DFT results

[HISS] Si vacancy near the interface of pseudomorphic Si0.5Ge0.5 on Si(001), 2.1 Å into the Si0.5Ge0.5 from interface 1, at a site bonded to 1 Ge + 3 Si (remark: one site in one model; the same calculation in HSE06 missed its lab check): energy of the 0/-1 transition level relative to the valence-band edge of Si0.5Ge0.5 = 0.49 eV, energy of the -1/-2 transition level relative to the valence-band edge of Si0.5Ge0.5 = 0.91 eV
[hybrid DFT (HSE06)] interstitial O near SiO2 on Si-strained Si0.5Ge0.5(001), 3.7 Å into the amorphous SiO2 from interface 2, bonded to 1 O + 1 Si at charge 0, bonded to 2 Si at charge -2 (remark: one site in one model; one charge is only metastable; its depth differs with its charge; this method missed its lab check): energy of the 0/-1 transition level relative to the valence-band edge of Si0.5Ge0.5 = -0.40 eV, CTL (0/-1) depth below the Si0.5Ge0.5 CBM = 1.14 eV, thermodynamic transition level ε(0/-1) relative to the valence band maximum of amorphous SiO2 = 4.05 eV, energy from the 0/-1 transition level up to the amorphous SiO2 CBM = 3.42 eV